With PBEsol+DMFT at 600 K with a fixed double counting, paramagnetic, we obtain for G-phase Ti6Ni7Al16 a paramagnet's gap by DMFT of 0.0 eV, a mass enhancement by DMFT of 1.16, an electronic heat capacity coefficient γ by DMFT, per formula unit of 30.1 mJ/(mol K²), an instantaneous local moment by DMFT of 1.659 μB and a lasting local moment by DMFT of 0.14 μB.

Calculations on monoclinic Ga2Si2O7 (C2/c, no. 15) with r2SCAN yield a volume of 11 Å³ per atom.

With r2SCAN, we obtain for the hexagonal Mn6Si2B(21-31) surface (P-62m, no. 189) a surface energy of 2.1 J/m².

With r2SCAN, we obtain for the orthorhombic La2Ir5B4(012) surface (Fmmm, no. 69) a surface energy of 1.9 J/m².